{"formula": "reaction Ir(cod)(Cp)* → Ir(cyclo[CCHCHCHCH])(cod)* + H* on Ir(211)", "case": "cod: 1,5-cyclooctadiene", "xc": "rev-vdW-DF2", "remark": "this method puts whole depositions too far uphill", "ΔE of reaction with adsorbates at infinite separation [eV]": -3.28}
{"formula": "decomposition of SiCl2F* into SiCl2* and F* over Ni/Si-terminated NiSi(010) (lattice constants ordered b < a < c)", "xc": "optB88-vdW//rev-vdW-DF2", "remark": "not checked against measurements", "ΔE of reaction with adsorbates at infinite separation [eV]": -0.55}
{"formula": "reaction Mo(N(CH3)2)3* → Mo(N(CH3)2)2* + N(CH3)2* on Mo(321)", "xc": "RPBE//rev-vdW-DF2", "remark": "this method puts whole depositions too far uphill", "ΔE of reaction with adsorbates at infinite separation [eV]": -1.60}
{"formula": "loss of one H atom from adsorbed CH3CCH to the Ni(111) surface, leaving CH3CC* and H*", "xc": "rev-vdW-DF2", "remark": "not checked against measurements", "ΔE of reaction with adsorbates at infinite separation [eV]": 0.26}
{"formula": "CH2C(C)CCHCHC(C)CCHO* fragmentation step giving CCHCHC(C)CCHO* + CH2CC* on an Ru(0001) slab", "xc": "RPBE//rev-vdW-DF2", "remark": "not checked against measurements", "ΔE of reaction with adsorbates at infinite separation [eV]": -0.37}
{"formula": "CoCl2* + SiI3* → CoCl* + SiClI3* step on the (100) surface of CoSi with mixed Co/Si termination", "xc": "optB88-vdW//rev-vdW-DF2", "remark": "this method puts whole depositions too far uphill; an adsorbate has partly split", "ΔE of reaction with adsorbates at infinite separation [eV]": 0.60}
{"formula": "amorphous AlN", "case": "reaction Al-N + HBr → Al-Br + H-N of one molecule with one Al-N bond, at one 1.86 Å bond picked for a low transition state, with the attacked Al bonded to 4 N, and the leaving N to 4 Al at angles of 86°, 107° and 162° to the bond", "xc": "PBE0-D3(BJ) on r2SCAN+rVV10 geometries", "remark": "the same calculation in r2SCAN+rVV10 missed its lab check on reaction energies; a learned potential made the glass; other bonds change too; the search is unsure in glasses with a metal; the molecule falls apart with no barrier; the attacked bond doesn't fully break", "overall reaction energy from the free gas molecule and guest-free glass to the product (negative if downhill) [eV]": -0.43}
{"formula": "the reaction Rh(acac)* → Rh* + acac* on Rh(211)", "case": "acac: acetylacetonate", "xc": "rev-vdW-DF2", "remark": "this method puts whole depositions too far uphill", "ΔE of reaction with adsorbates at infinite separation [eV]": 0.02}
{"formula": "reaction Ti(Cp)* → Ti(cyclo[CCHCHCHCH])* + H* on N/Ti-terminated TiN(100)", "xc": "RPBE//rev-vdW-DF2", "remark": "this method puts whole depositions too far uphill", "ΔE of reaction with adsorbates at infinite separation [eV]": 1.21}
{"formula": "the reaction Si2H6* + I* → SiH3SiH2* + HI* on Si-terminated tetragonal MoSi2(112)", "xc": "RPBE//rev-vdW-DF2", "remark": "not checked against measurements", "ΔE of reaction with adsorbates at infinite separation [eV]": 0.65}
{"formula": "reaction CF3C(O)2CHC(CF3)O* → hfac* + O* on Cu(111)", "case": "hfac: hexafluoroacetylacetonate", "xc": "RPBE//rev-vdW-DF2", "remark": "not checked against measurements", "ΔE of reaction with adsorbates at infinite separation [eV]": -0.34}
{"formula": "Si(100)-(2×1):H with one H on each dimer atom", "case": "etch step (*Si)2(*SiH)Si(OH) + OH(g) → Si-O-Si, with the radical bridging the two atoms whose bond has parted (OH• breaking the Si-Si dimer bond), 1.18 nm² cell", "xc": "RPBE//r2SCAN+rVV10", "remark": "not checked against measurements; its electronic state is in doubt", "reaction energy relative to the separated reactants [eV]": -2.23}